DFT results

compound & space group & functional & net moment [μB/atom] \\
\hline
Ti2RuH2 & I4/mmm & r2SCAN & 0.00 \\
Zr6RhSn2 & P-62m & r2SCAN & 0.00 \\
Sc2Te3 & R-3m & r²SCAN+rVV10 & 0.00 \\
Li4NiFe3O8 & C2 & r2SCAN & 0.00 \\
BiIrS & Pca21 & r²SCAN+D4 & 0.00 \\
Bi3O3SF & I4mm & r²SCAN+rVV10 & 0.00 \\
TiMoOBr7 & Fmm2 & PBE & 0.10 \\
Eu3PI3 & R-3c & r²SCAN+rVV10 & 3.00 \\
double perovskite Sr2InOsO6 & - & r2SCAN & 0.00 \\
ZrH3(BH4) & P63mc & r²SCAN+D4 & 0.00 \\
trirutile lithium hexafluorotitanate & - & PBE & 0.00 \\
Na2IrSi3 & P63/mmc & r2SCAN & 0.00 \\